Calculated properties

- ordered CuIn₀.₅Ga₀.₅S₂ (I-42m, no. 121): DFT-r2SCAN average self-force constant of Cu 61 N/m, average self-force constant of In 153 N/m, average self-force constant of Ga 172 N/m, average self-force constant of S 155 N/m
- Ba₂AgAlS₄ (P2₁/c, no. 14): r2SCAN+rVV10 average self-force constant of Ag 52 N/m, average self-force constant of Ba 71 N/m, average self-force constant of Al 203 N/m, average self-force constant of S 110 N/m
- half-Heusler lithium zinc nitride: DFT-r2SCAN average self-force constant of Li 91 N/m, average self-force constant of Zn 148 N/m, average self-force constant of N 177 N/m
- KMgSb (P4/nmm): r2SCAN+rVV10 average self-force constant of K 27 N/m, average self-force constant of Mg 68 N/m, average self-force constant of Sb 81 N/m